First-principles data

Formula & Symmetry & Method & Transport spin polarization (negative if minority spins dominate) [%] & ω$_p$,min over all directions [eV] & Intraband plasma frequency maximised over crystal directions [eV] & Resistivity–mean free path product [10⁻¹⁶ Ω m²] & Minimum ρλ over the transport axes [10⁻¹⁶ Ω m²] & Resistivity times electron mean free path along the axis where the product is largest [10⁻¹⁶ Ω m²] \\
\hline
hexagonal Laves phase Be$_2$Mo & - & r²SCAN & 0.00 & 3.33 & 4.47 & 15.5 & 11.4 & 19.0 \\
Al$_3$IrTa$_2$ & R$\bar{3}$m & r²SCAN & 0.00 & 3.64 & 3.80 & 15.0 & 13.4 & 16.0 \\
Ru$_2$Si$_2$Th & I4/mmm & r²SCAN & 0.00 & 3.59 & 5.93 & 14.3 & 9.0 & 20.2 \\
NdNiAl & P-62m & r²SCAN & 0.00 & 2.45 & 4.03 & 18.1 & 10.8 & 27.2 \\
Cu$_3$NiRe$_2$Ti$_3$ & I4mm & r²SCAN & 0.00 & 1.26 & 3.54 & 15.4 & 10.8 & 99.8 \\